First-principles data

GaScMg in P6_3/mmc by SCAN+rVV10 -> density of states within about 0.2 eV of the Fermi level 0.227 states/eV per atom
HfTaCN in R-3m, (11-20) surface, 7.9 Å film by PBEsol -> density of states within about 0.2 eV of the Fermi level 0.504 states/eV per atom
Y2NiSi2 in C2/m by r2SCAN -> density of states within about 0.2 eV of the Fermi level 0.753 states/eV per atom
AlCu, (010) film, about 8 Å thick (on the ordered crystal's own axes) by MS0 (remark: doubtful) -> density of states within about 0.2 eV of the Fermi level 0.375 states/eV per atom
CdLi2Sb, film with its surfaces parallel to the (110) planes, about 7 Å thick, with Tl for the outermost Cd by PBEsol -> density of states within about 0.2 eV of the Fermi level 0.122 states/eV per atom
Al12Co (001) in Im-3, 7.4 Å film by r2SCAN (remark: doubtful: the k-mesh, or the interpolation on it, may be too coarse) -> density of states within about 0.2 eV of the Fermi level 0.452 states/eV per atom
AuFeSb4 (001) in P2_1/c, 12.9 Å film by MS0 -> density of states within about 0.2 eV of the Fermi level 0.386 states/eV per atom
Mg5La2Y in I4/mmm by r2SCAN+SOC -> density of states within about 0.2 eV of the Fermi level 0.823 states/eV per atom
AlNb4GeC2 (11-20) in P-6m2, 4.7 Å film by HSE06 (remark: doubtful) -> density of states within about 0.2 eV of the Fermi level 0.260 states/eV per atom
NiCu5 in P-3m1 by mBEEF -> density of states within about 0.2 eV of the Fermi level 0.406 states/eV per atom, spin polarisation near the Fermi level -21.35 %, largest spin moment on one atom 0.453 μB
NiRuSc2 (110) in P4/mmm, 9.0 Å film by PBEsol -> density of states within about 0.2 eV of the Fermi level 0.768 states/eV per atom
Mg2LaPd in Cmcm, (001) surface, 12.4 Å film by r2SCAN+SOC -> density of states within about 0.2 eV of the Fermi level 0.441 states/eV per atom
AlTa2Zr3C2 (11-20) in P3m1, 7.9 Å film by HSE06 -> density of states within about 0.2 eV of the Fermi level 0.462 states/eV per atom
NbPt2Pd6 in C2/m, (001) surface, 17.7 Å film by HISS -> density of states within about 0.2 eV of the Fermi level 0.465 states/eV per atom
Nb4N5 (110) in I4/m, 9.7 Å film by r2SCAN -> density of states within about 0.2 eV of the Fermi level 0.205 states/eV per atom
NbRh2Al3 in P4/mmm, (110) surface, 4.2 Å film by r2SCAN -> density of states within about 0.2 eV of the Fermi level 0.414 states/eV per atom
Sc2ZrO in P63/mmc, (11-20) surface, 6.3 Å film by HSE06 -> density of states within about 0.2 eV of the Fermi level 0.622 states/eV per atom
BaY2Ag3 in P4/mmm by r2SCAN+rVV10 -> density of states within about 0.2 eV of the Fermi level 0.665 states/eV per atom
SnLiS2 (10-10) in R-3m, 6.5 Å film by TASK -> density of states within about 0.2 eV of the Fermi level 0.187 states/eV per atom
GaCuAu4, film with its surfaces parallel to the (010) planes, about 11 Å thick ({001} on the underlying tetragonal axes), with Ag for the outermost Au by HSE06 (remark: doubtful) -> density of states within about 0.2 eV of the Fermi level 0.303 states/eV per atom
C40 TaSi2 (11-20) in P6_422, 5.6 Å film by PBEsol -> density of states within about 0.2 eV of the Fermi level 0.638 states/eV per atom
Pt2IrNb3 (110) in P4/mmm, 6.0 Å film by vdW-DF-C09 -> density of states within about 0.2 eV of the Fermi level 0.989 states/eV per atom
Bi2Ti6P (10-10) in P-62m, 6.3 Å film by HSEsol+SOC -> density of states within about 0.2 eV of the Fermi level 0.675 states/eV per atom
Sc5Au4In in P4/mmm, (101) surface, 6.6 Å film by HSE06 -> density of states within about 0.2 eV of the Fermi level 0.489 states/eV per atom
Mg3Sc4Hf in P4/mmm, (110) surface, 11.4 Å film by r2SCAN+SOC -> density of states within about 0.2 eV of the Fermi level 1.216 states/eV per atom
AgRhSr4, film with its surfaces parallel to the (010) planes, about 14 Å thick (on the ordered crystal's own axes), with Ba for the outermost Sr by r2SCAN -> density of states within about 0.2 eV of the Fermi level 0.692 states/eV per atom
Al5Co4Si (010) in C2/m, 7.9 Å film by HSE06 -> density of states within about 0.2 eV of the Fermi level 0.462 states/eV per atom
AgBa2O4 (001) in I4/mmm, 19.3 Å film by LDA -> density of states within about 0.2 eV of the Fermi level 0.555 states/eV per atom
Al2ZnNi3 (110) in P4/mmm, 8.1 Å film by HSE06 -> density of states within about 0.2 eV of the Fermi level 0.320 states/eV per atom
InZnCaBa (110) in F-43m, 8.3 Å film by PBEsol -> density of states within about 0.2 eV of the Fermi level 0.854 states/eV per atom
W3VN4 in Imm2 by PBEsol -> density of states within about 0.2 eV of the Fermi level 0.490 states/eV per atom, shear modulus (Hill average) 217.4 GPa, Young's modulus (Hill average) 550.6 GPa, Poisson's ratio (Hill average) 0.266, longitudinal speed of sound in a polycrystal 6.945 km/s, transverse speed of sound in a polycrystal 3.921 km/s
Al4Pt2Ti (10-11) in R-3m, 10.9 Å film by MVS -> density of states within about 0.2 eV of the Fermi level 0.425 states/eV per atom, spin polarisation near the Fermi level 30.38 %, largest spin moment on one atom 0.878 μB